formula & symmetry & case & functional & result \\
\hline
Zn$_{4}$CdSe$_{5}$ & I-4m2 & uniaxial strain ε = -3% along [001] & Stillinger-Weber (force field) & ΔE vs. the undeformed cell 4.250 meV per atom; tension-positive uniaxial stress -1.883 GPa \\
zinc germanium nitride & R3m & uniaxial strain ε = +1% along [0001] & PBEsol & ΔE vs. the undeformed cell 0.929 meV per atom; tension-positive uniaxial stress 2.801 GPa \\
HfTiO4 & C2/m & +1.5% biaxial strain in the (001) plane & SevenNet-l3i5 (machine-learned potential) & ΔE vs. the undeformed cell 6.003 meV per atom; mean in-plane stress (negative in compression) 4.672 GPa \\
MoW & Pmmm & (100) plane strained biaxially by -3% & EAM (force field) & ΔE vs. the undeformed cell 47.68 meV per atom; mean in-plane stress (negative in compression) -15.94 GPa \\